First-principles data

PET-OMat-S (machine-learned potential) run on CrRuPt4 [Amm2] finished: bulk modulus = 221 GPa
PET-OMat-S (machine-learned potential) run on CoRh3Ni4Cu6 [Pm] finished: bulk modulus = 168 GPa
MACE-MPA-0 (machine-learned potential) run on Pt5PdCu6 [P2/m] finished: bulk modulus = 165 GPa
r²SCAN run on Ti2InAl [P4/mmm] finished: bulk modulus = 113 GPa
PET-MAD-S 1.6 (machine-learned potential) run on Y2NbVO8 [I-4m2] finished: bulk modulus = 132 GPa
PET-OMAD-S (machine-learned potential) run on BaPd2Ge [R-3m] finished: bulk modulus = 64 GPa
LDA run on TaCl3Br [C2/m] (remark: doubtful: it relaxed to a cell whose proportions differ from the given one's by over 8%) finished: bulk modulus = 34 GPa
PET-OMat-S (machine-learned potential) run on Hf3Ni2Si3Ge [Cm] finished: bulk modulus = 160 GPa
GGA-PBEsol run on RuWO5 [Pmma] finished: bulk modulus = 203 GPa
SevenNet-l3i5 (machine-learned potential) run on HgTl2PbBr4 [C2/m] (remark: doubtful: it relaxed to a cell whose proportions differ from the given one's by over 8%) finished: bulk modulus = 5 GPa
MACE-MPA-0 (machine-learned potential) run on Mn3CdGe2 [P6/mmm] (remark: doubtful: it relaxed to a cell whose proportions differ from the given one's by over 8%) finished: bulk modulus = 83 GPa
PET-OMat-S (machine-learned potential) run on Ta2WMn [Fm-3m] finished: bulk modulus = 239 GPa
GGA-PBEsol run on Ba2AgCu [R3m] finished: bulk modulus = 18 GPa
PET-OMat-S+D3(BJ) (machine-learned potential) run on Cd4ZnS5 [R3m] finished: bulk modulus = 61 GPa
MACE-MPA-0 (machine-learned potential) run on Fe3Co2PtNi6 [P3m1] finished: bulk modulus = 181 GPa
GGA-PBEsol run on RbCdInI6 [P312] finished: bulk modulus = 11 GPa